DFT results

compound, case, functional, remark, result
bare TiN(100), "N atom (in C6H18N3Zr; bonded to 2 C and Zr, and to Ti of the surface; one of 2 alike) of the adsorbed product of the step Zr(NMe2)4 → Zr(NMe2)3* + NMe2*, coverage 0.86 per nm²", RPBE ΔSCF on r²SCAN+rVV10 geometries, "its lab check passed, but had no case like this; the program warned about the relaxation's electronic state; the product may have lower forms; the hole is probably overscreened in this small cell", "N 1s BE (vs. E_F, one-point calibration to experiment) 399.07 eV; N 1s relative binding energy (substrate line set to zero) 1.85 eV"
clean Pd(111) surface, "N atom (bonded to 2 C and Si, and to Pd of the surface) of intact adsorbed SiMe3(NMe2), adsorption density 0.95 nm⁻²", PBEsol ΔSCF on r²SCAN+rVV10 geometries, "its lab check passed, but had no case like this", "N 1s BE (vs. E_F, one-point calibration to experiment) 398.84 eV"
clean Rh(111) surface, "N atom (in NH2; bonded to 2 H, and to 2 Rh of the surface) of the adsorbed product of the step NH3 → NH2* + H* (NH3 dissociates at a bond to H), adsorption density 1.01 nm⁻²", r²SCAN ΔSCF on r²SCAN+rVV10 geometries, the product may have lower forms, "N 1s BE (vs. E_F, one-point calibration to experiment) 398.05 eV"
"hydroxylated monoclinic ZrO2(-111), with 4.5 bridging OH per nm²", "N atom (in C7H12NZr; bonded to 2 C and Zr, and to Zr of the surface) of the adsorbed product of the step O-Zr(C5H5)(NMe2)2* → O-ZrH(C5H5)(NMe2)* + MeN=CH2 (earlier: ZrCp(NMe2)3 binds at O-H and loses NMe2 as HNMe2), coverage 0.75 per nm²", HSE06 ΔSCF on r²SCAN+rVV10 geometries, "its lab check passed, but had no case like this; the product may have lower forms", "N 1s core-level binding energy (CLBE, from the surface's pre-adsorption vacuum level, aligned to one measured peak) 402.65 eV"